Calculated properties

tungsten phosphide, (11-20) thin film, about 10 Å thick; WC; DOS within ~0.2 eV of EF: 0.719 states/eV per atom
C2 Ge3 Si3 Sn2 [R3m, #160]; LDA; DOS within ~0.2 eV of EF: 0.199 states/eV per atom
fcc copper; rSCAN; DOS within ~0.2 eV of EF: 0.281 states/eV per atom; mean Fermi speed: 11.59 10⁵ m/s
Al [Fm-3m]; MS2; DOS within ~0.2 eV of EF: 0.384 states/eV per atom; mean Fermi speed: 15.12 10⁵ m/s
Cd1 Mg1 Sc1 Sr1, (110) thin film, about 8 Å thick, with La for the outermost Sr; LDA; DOS within ~0.2 eV of EF: 1.241 states/eV per atom
C1 N2 Nb1 Zr2 [Imm2, #44]; r2SCAN; DOS within ~0.2 eV of EF: 0.319 states/eV per atom
(010) C1 Si2 surface [C2/m, #12], 9.7 Å film; PBE; DOS within ~0.2 eV of EF: 0.234 states/eV per atom
In [I4/mmm]; PBEsol; DOS within ~0.2 eV of EF: 0.441 states/eV per atom; mean Fermi speed: 15.26 10⁵ m/s
Sn2GeSi [Cm], (010) surface, 11.0 Å film; revPBE (remark: doubtful); DOS within ~0.2 eV of EF: 0.385 states/eV per atom
B19 WIr; r2SCAN; DOS within ~0.2 eV of EF: 0.599 states/eV per atom; mean Fermi speed: 5.606 10⁵ m/s
(001) bcc iron surface, 9.8 Å film; PBE; DOS within ~0.2 eV of EF: 1.127 states/eV per atom; near-EF spin polarization: -9.06 %; largest local spin magnetic moment μ_spin: 3.074 μ_B
IrRh2Al3 [C2/m], (001) surface, 6.3 Å film; PBEsol; DOS within ~0.2 eV of EF: 0.500 states/eV per atom
(101) vanadium diantimonide surface [I4/mcm, #140], 10.5 Å film; LDA; DOS within ~0.2 eV of EF: 0.768 states/eV per atom
(001) Ge1 Si1 Ti1 surface [C2/c, #15], 6.5 Å film; PBEsol; DOS within ~0.2 eV of EF: 0.967 states/eV per atom
ZrSi2 [Cmcm], (001) surface, 5.5 Å film; LDA; DOS within ~0.2 eV of EF: 0.531 states/eV per atom
(110) Mo1 Ni1 Si1 surface [F-43m, #216], 9.8 Å film; PBEsol; DOS within ~0.2 eV of EF: 1.184 states/eV per atom; near-EF spin polarization: 32.57 %; largest local spin magnetic moment μ_spin: 0.672 μ_B
(010) Cr3 S1 Ti3 surface [Cm, #8], 3.8 Å film; PBE (remark: doubtful); DOS within ~0.2 eV of EF: 1.569 states/eV per atom
Ba1 In4, (100) thin film, about 7 Å thick, with Mg for the outermost In; r²SCAN+rVV10 (remark: doubtful); DOS within ~0.2 eV of EF: 0.655 states/eV per atom
Pt1 Se2 Te2 Ti1 [P3m1, #156], 2D form, 2 layers; r²SCAN+SOC; DOS within ~0.2 eV of EF: 0.344 states/eV per atom
(010) In1 Pb1 surface [C2/m, #12], 13.7 Å film; PBEsol; DOS within ~0.2 eV of EF: 0.527 states/eV per atom
(001) Au1 Cu1 Sn1 surface [I4/mmm, #139], 19.2 Å film; PBE (remark: doubtful); DOS within ~0.2 eV of EF: 0.338 states/eV per atom
AuCd-type MoIr; WC; DOS within ~0.2 eV of EF: 0.702 states/eV per atom; mean Fermi speed: 5.514 10⁵ m/s
(010) Co1 Ge1 Ni1 Si1 surface [Pmn2_1, #31], 15.8 Å film; r2SCAN; DOS within ~0.2 eV of EF: 0.529 states/eV per atom
Mo1 S4 Sn1 [Pmmn, #59], 2D form, 1 layer; PBE+D3(BJ); DOS within ~0.2 eV of EF: 0.359 states/eV per atom